When a free-standing (111) film of 2 cation layers cut from polar orthorhombic (Pca21) ZrO2 (polar axis c, with 4 H2O taken up on each face and 1 × (H⁺ taken off on the positive face and H⁺ added on the negative face) per 46 Å² cell) is calculated with r²SCAN+rVV10 (remark: not checked against measurements), the surface energy per unit area (mean of both faces, relative to the crystal and free H2O at 0 K) is -0.3 J/m^2, the total energy referenced to the bulk monoclinic (P21/c) crystal and isolated H2O molecules at T = 0 K is -181.0 meV per cation, the polymorph energy of the bulk from which the slab was cut, measured from the monoclinic (P21/c) bulk is 34.8 meV per cation and the ΔE_ads per cell for H2O on the clean film (negative for exothermic adsorption) is -10.022 eV.
When VAl3(213) in #139 (outer planes as cut: Al/Al/Al/V at depths of 0.0/0.4/0.7/1.1 Å, axes: 3.8 × 3.8 × 8.3 Å) is calculated with r²SCAN+rVV10//rev-vdW-DF2 (remark: not checked against measurements), the surface energy per unit area (at mid-range chemical potentials) is 2.0 J/m^2.
When a free-standing (100) film of 6 cation layers cut from monoclinic (P21/c) Hf0.5Zr0.5O2 (Hf and Zr in alternate planes, at -1.5% biaxial strain, bare) is calculated with LDA on r²SCAN+rVV10 geometries (remark: not checked against measurements), the surface energy per unit area (mean of both faces, relative to the equally strained crystal) is 2.0 J/m^2, the E − E_bulk(monoclinic P21/c, unstrained) is 546.5 meV per cation, the energy of the bulk counterpart under the same strain above the strain-free bulk P21/c phase is -0.4 meV per cation and the magnitude of the vacuum-level offset between the two faces is 0.00 eV.
When a freestanding HfO2 membrane with (101) faces and 5 cation layers, derived from the tetragonal P42/nmc polymorph (Miller indices refer to a 3.6 × 3.6 × 5.2 Å cell, 2×1 supercell, clean surfaces) is calculated with PBEsol on r²SCAN+rVV10 geometries (remark: not checked against measurements), the surface energy per unit area (mean of both faces) is 1.2 J/m^2, the relative energy ΔE referenced to monoclinic P21/c bulk is 481.0 meV per cation, the polymorph energy of the bulk from which the slab was cut, measured from the monoclinic (P21/c) bulk is 134.8 meV per cation and the magnitude of the vacuum-level offset between the two faces is 0.00 eV.
We ran r²SCAN+rVV10 on rescaled PBEsol geometries on Co(01-14) in #194 (non-reconstructed, misoriented from the (0001) plane) (remark: not checked against measurements) and found that its surface energy per unit area is 2.9 J/m^2. As measured, Co (Fm-3m) has a mean surface energy of 1.95 J/m² (solid at melting point).
When NbSi2(10-10) in #181 (outer planes as cut: Si2/Si/Nb2/Si at depths of 0.0/0.7/1.4/2.2 Å) is calculated with rev-vdW-DF2 (remark: not checked against measurements), the surface energy per unit area (at mid-range chemical potentials) is 2.1 J/m^2, the surface energy per unit area (Si-poor limit) is 2.2 J/m^2 and the surface energy per unit area (Si-rich limit) is 2.0 J/m^2.
When a free-standing α-Al2O3(10-10) thin film (corundum, R-3c, 12 cation layers) (planes indexed using lattice constants 4.8, 4.8, 13.0 Å, surface oxygen replaced by NH, 3 on each face of the 62 Å² cell) is calculated with r²SCAN on r²SCAN+rVV10 geometries (remark: not checked against measurements), the surface energy per unit area (mean of both faces, relative to the crystal and free NH3 and H2O at 0 K) is 2.9 J/m^2, the energy relative to the bulk α (corundum, R-3c) phase and free NH3 and H2O at 0 K is 459.4 meV per cation and the substitution energy relative to the clean slab, per O replaced by NH, with NH3 as reactant and H2O as by-product (negative if exothermic) is 0.601 eV.
We ran HSE06 on r²SCAN+rVV10 geometries on free-standing rs-AlN(110) (bulk space group Fm-3m, thickness of 3 cation layers) (bare surfaces) (remark: not checked against measurements; unsure, as the film's gap is nearly or fully closed in r2SCAN+rVV10) and found that its surface energy per unit area (mean of both faces) is 3.9 J/m^2 and its formation energy E_f with respect to bulk wurtzite (P63mc) is 2166.3 meV per cation.